DFT results

MoN [No. 62], boron trapped by the molybdenum vacancy, B adjacent to 3 N
functional: r2SCAN meta-GGA
minimum B-N distance: 1.49 Å
B–vacancy distance (vacancy on the nearest ideal Mo site): 0.91 Å